DFT results

Y6Sb5Se (C2/m, monoclinic), (010) slab, 19.2 Å slab
functional: DFT-PBEsol
work function: 3.98 eV

Tl2Cu2HfSe4 (C2/m), (010) surface, 3.8 Å film
functional: DFT-PBEsol
theoretical band gap: 1.25 eV

Ir4Co3Ru2 (Imm2, orthorhombic)
functional: DFT-PBEsol
mean distance from Ru to its 12 nearest neighbours: 2.620 Å

La2AgSi, slab cut parallel to the (010) plane, about 9 Å thick, orientation given in the ordered crystal's axes, with gold in place of the outermost silver
functional: vdW-DF3-opt1
density of states within about 0.2 eV of the Fermi level: 1.042 states/eV per atom